Computed values

Q: What does rev-vdW-DF2//r2SCAN+rVV10 give for the reaction Ga* + NH3(g) → Ga(NH3)* at the added Ga atom (originally bonded to 6 F) on GaF3(01-12) surface with one added formula unit of GaF3 (simulation cell with a 2.01 nm² cross-section parallel to the surface) (remark: not checked against measurements)?
A: The reaction energy ΔE for taking up the ligand is -1.85 eV.

Task: estimate the rev-vdW-DF2//r2SCAN+rVV10 result for the reaction ZrI* + F* + SiI4(g) → ZrI2* + SiFI3(g) at a top Zr atom (originally bonded to 6 F) on ZrF4 (amorphous) (simulation cell with a 1.39 nm² cross-section parallel to the surface) (remark: not checked against measurements; one site of one small amorphous model).
Answer: reaction energy ΔE for taking up the ligand 0.29 eV

Task: estimate the HSE06-D3(BJ)//r2SCAN+rVV10 result for the reaction ZrH* + F* + SiH4(g) → ZrH2* + SiH3F(g) at a top Zr atom (originally bonded to 6 F; already out on the surface, 6.4 Å from its lattice site) on fluorinated m-ZrO2(-111), F areal density 18.0 × 10¹⁴ cm⁻² (for a reconstructed variant of the surface, lateral cell area 1.33 nm²) (remark: not checked against measurements; includes a rearrangement of the surface; the surface has many rebuilt forms, and lower ones may exist; the surface is metastable, as it has a lower form).
Answer: reaction energy ΔE for taking up the ligand 0.60 eV

Task: estimate the rev-vdW-DF2//r2SCAN+rVV10 result for the reaction Zr(Me2amd)* + F* + H(Me2amd)(g) → Zr(Me2amd)2* + HF(g) (Me2amd = N,N'-dimethylacetamidinate) at a top Zr atom (originally bonded to 6 F) on (-111) surface of β-ZrF4 (simulation cell with a 1.80 nm² cross-section parallel to the surface) (remark: not checked against measurements).
Answer: reaction energy ΔE for taking up the ligand 1.10 eV

Task: estimate the rev-vdW-DF2//r2SCAN+rVV10 result for the reaction AlI2* + F* + SiI4(g) → AlI3* + SiFI3(g) at a top Al atom (originally bonded to 6 F) on 6-fold site of α-AlF3(01-12) (simulation cell with a 1.92 nm² cross-section parallel to the surface) (remark: not checked against measurements; a state may be metastable).
Answer: reaction energy ΔE for taking up the ligand 1.44 eV